DFT results

formula; case; theory; remark; ⁷¹Ga quadrupolar coupling constant C_Q [MHz]
amorphous In-Ga oxide (In:Ga = 1:1); "Ga atom (bonded to 4 O; 1.85 Å from the defect) at an O vacancy (charge +2; the missing O was bonded to 1 In and 2 Ga; nearest metals Ga at 1.8 Å, In at 2.3 Å, Ga at 2.7 Å, Ga at 2.8 Å and In at 3.2 Å)"; LAK on r2SCAN geometries; "such values missed their lab check; a learned potential made the glass; includes a lasting rearrangement of the glass"; 32.6
low-density non-crystalline InGaZnO₄ (mass density 5.24 g/cm³); "Ga atom (bonded to 4 O; 3.16 Å from the defect) at an O vacancy (charge +2; the missing O was bonded to 1 In and 2 Ga; nearest metals Ga at 1.9 Å, Ga at 2.2 Å, In at 2.7 Å, Ga at 3.2 Å and Zn at 3.5 Å)"; LAK on r2SCAN geometries; "such values missed their lab check; a learned potential made the glass"; 12.5